Computed values

Formula	Symmetry	System	Functional	Remark	Result
VWN2	P3m1	neutral W-site vacancy (site 1 of 3), 48-atom simulation cell	GGA-PBEsol	-	density of states within about 0.4 eV of the Fermi level 0.384 states/eV per atom
Ca3PdAg2	P4/mmm	neutral Ca-site vacancy (14-fold site), 24-atom simulation cell	HSE	doubtful	density of states within about 0.4 eV of the Fermi level 0.412 states/eV per atom
TiMoSiC3	P3m1	neutral Ti vacancy (site 2 of 2), 48-atom cell	HSE12s	-	density of states within about 0.4 eV of the Fermi level 0.184 states/eV per atom
Mg2LaPt2	P4/mmm	neutral La-on-Mg antisite defect, 30-atom simulation cell	HSE	-	density of states within about 0.4 eV of the Fermi level 0.472 states/eV per atom
MgYSn2	P4/mmm	-	HSE	-	density of states within about 0.4 eV of the Fermi level 0.436 states/eV per atom
Mg2AuGa2	C2/m	Al-on-Mg substitution (9-fold site), 1 of 12 replaced	rev-vdW-DF2	-	density of states within about 0.4 eV of the Fermi level 0.297 states/eV per atom
Ba4Ge2O	P2_1/m	Sn-on-Ge substitution (site 1 of 2), 1 of 8 replaced	HSE	-	density of states within about 0.4 eV of the Fermi level 0.204 states/eV per atom
ZrCoZn4	Pmma	Cu-on-Co substitution, 25% Cu substitution	DFT-LDA	-	density of states within about 0.4 eV of the Fermi level 0.496 states/eV per atom
Sr2Pd3Ge	R-3m	neutral Ge-on-Pd antisite defect, 24-atom simulation cell	optB88-vdW	-	density of states within about 0.4 eV of the Fermi level 0.447 states/eV per atom
HfMoN2	P312	In substituting for Mo (site 3 of 3), 1 in 9	r²SCAN	-	density of states within about 0.4 eV of the Fermi level 0.320 states/eV per atom
La2Pt4ZnGa3	P-4m2	-	GGA-PBEsol	-	density of states within about 0.4 eV of the Fermi level 0.621 states/eV per atom
ZrTiSeTe3	Pm	Fe-on-Ti substitution, 25% Fe substitution	DFT-LDA	-	density of states within about 0.4 eV of the Fermi level 0.548 states/eV per atom; spin polarisation near the Fermi level -9.77 %; net spin moment of the cell 2.64 μB; largest spin moment on one atom 2.471 μB
CoPt3	Pmmm	Zn substituting for Pt (next to 4 Co and 8 Pt), 16.7% Zn	r²SCAN	-	density of states within about 0.4 eV of the Fermi level 0.798 states/eV per atom; spin polarisation near the Fermi level -39.71 %; net spin moment of the cell 5.211 μB; largest spin moment on one atom 2.170 μB
MoRh4Pt4	I4/mmm	neutral Pt-site vacancy, 27-atom simulation cell	GGA-PBEsol	-	density of states within about 0.4 eV of the Fermi level 0.955 states/eV per atom
Ta2WMo2Si3	C2/c	-	HSEsol	-	density of states within about 0.4 eV of the Fermi level 0.366 states/eV per atom
Sc4Mo4B5C	P1	-	r²SCAN	-	density of states within about 0.4 eV of the Fermi level 0.444 states/eV per atom; energy of mixing from Sc2Mo2C3 and Sc2Mo2B3 in the C2/m structure 11.12 meV/atom
Pt2Al3	P-3m1	Nb-on-Al substitution (6-fold site), 1 of 18 replaced	HISS	-	density of states within about 0.4 eV of the Fermi level 0.174 states/eV per atom
FeNiZn2	P4mm	-	r²SCAN	-	density of states within about 0.4 eV of the Fermi level 0.450 states/eV per atom; spin polarisation near the Fermi level -36.78 %; largest spin moment on one atom 2.938 μB
MoPt2Cu	P4/mmm	-	r²SCAN	-	density of states within about 0.4 eV of the Fermi level 0.577 states/eV per atom
Sc3Pt4In	R-3m	neutral Sc-on-In antisite defect, 32-atom simulation cell	MS-B86bl	-	density of states within about 0.4 eV of the Fermi level 0.504 states/eV per atom
Hf3Zn3N	Fd-3m	Ta-on-Hf substitution, 1 of 12 replaced	r2SCAN+SOC	-	density of states within about 0.4 eV of the Fermi level 0.534 states/eV per atom
Al	I4/mmm	-	DFT-LDA	-	density of states within about 0.4 eV of the Fermi level 0.409 states/eV per atom
Ca2RuNiGe2	P-4m2	neutral Ge-on-Ca antisite defect, 24-atom simulation cell	GGA-PBEsol	-	density of states within about 0.4 eV of the Fermi level 0.573 states/eV per atom
CaTi2O4	Cmcm	Sn-on-Ti substitution, 1 of 12 replaced	TASK	-	density of states within about 0.4 eV of the Fermi level 0.349 states/eV per atom